First-principles data

| compound | functional | remark | thermochemical threshold energy at 0 K [eV] |
|---|---|---|---|
| gas-phase negative ion formation via e⁻ + ZrCl4(OH2) → ZrCl3(OH2) + Cl⁻ | CCSD(T)//ωB97X-D3(BJ) | not checked against measurements | 1.24 |
| gas-phase ion-pair formation e⁻ + GeCl2(OEt) → GeCl2⁻ + OEt⁺ (rearranged) + e⁻ | CCSD(T)//ωB97X-D3(BJ) | not checked against measurements | 6.65 |
| gas-phase ion-pair formation e⁻ + TeMe(NiPr2) → TeMe⁻ + NiPr2⁺ (rearranged) + e⁻ | r2SCAN-D4//ωB97X-D3(BJ) | not checked against measurements | 4.58 |
| gas-phase dissociative electron attachment e⁻ + SbMe2(OSiMe3) → SbMe2 + OSiMe3⁻ | CCSD(T)//ωB97X-D3(BJ) | not checked against measurements | 0.79 |